film of ErGa$_{2}$ on gallium nitride (000-1) | r2SCAN meta-GGA | specific interface energy γ$_{i}$: 1.08 J/m^2
film of C$_{49}$-TiSi$_{2}$ on Ga$_{2}$AsP(001) | r2SCAN meta-GGA | specific interface energy γ$_{i}$: 0.33 J/m^2
film of PtSn$_{4}$ on gallium nitride (0001) | r2SCAN meta-GGA | specific interface energy γ$_{i}$: 1.27 J/m^2
film of IrGa on InGaAs$_{2}$(110) | r2SCAN meta-GGA | specific interface energy γ$_{i}$: 0.82 J/m^2